Computed values

HSE predicts that hexagonal BaH3NaPt in P63/mmc has a calculated E_g (direct) of 2.48 eV, a bandgap calculated with spin–orbit coupling (SOC) of 1.82 eV and a calculated E_g^dir (with SOC) of 2.36 eV. r²SCAN+U+rVV10 predicts that triclinic CCl18NaW6 in P1 has a total spin magnetic moment with spin-orbit coupling of 2.94 μB per formula unit. r²SCAN gives tetragonal Ir3La2P4Ru in P-4m2 a per-atom electron population of the occupied Ir(5d) states of 7.9, a centroid of the occupied Ir 5d PDOS (E_F = 0) of -3.66 eV, a per-atom electron population of the occupied P(3p) states of 3.4 and a centroid of the occupied P 3p PDOS (E_F = 0) of -5.02 eV. r²SCAN gives tetragonal AuCuNbZn in P4mm an unscreened plasma energy of the conduction electrons of 6.44 eV, a lowest unscreened intraband plasma energy over electric-field directions of 4.64 eV, an energy of the lowest-lying plasmon of 13.01 eV, a plasmonic figure of merit −ε′/ε″ at 633 nm of 0.28, a solar absorptance of an opaque sample of 35 % and a light transmittance τ_v of a 10 nm layer of 31 %. r²SCAN+U shifted to the HSE06 gap gives monoclinic Gd3Fe4CmO12 in Pm a photon energy hν at the 1 per micron onset of direct absorption of 3.71 eV, a calculated optical absorption onset relative to E_g of 0.06 eV, a photon energy hν at the 10 per micron onset of direct absorption of 3.92 eV, an α_direct at λ = 589 nm of 0.00 per μm and a limiting efficiency of a 0.5-micrometre-thick solar cell based on the direct absorption spectrum of 0.6 %. r²SCAN+U gives Ba2Tb2Cu2Ti2O11 in P4/mmm (remark: 4f levels left out) an energy above the convex hull of 37 meV atom⁻¹, a mass per unit volume of 6.97 g/cc and a net magnetic moment excluding 4f moments of 0.00 μB per formula unit. r²SCAN gives tetragonal PdPt2Sb in P4/mmm an avg. Im ε_inter for λ from 800 to 2500 nm of 18. r²SCAN predicts that monoclinic BaF5Sc in C2/c has an energy above the convex hull of 32 meV atom⁻¹, a cohesion energy of 5.74 eV per atom and a mass per unit volume of 4.83 g/cc.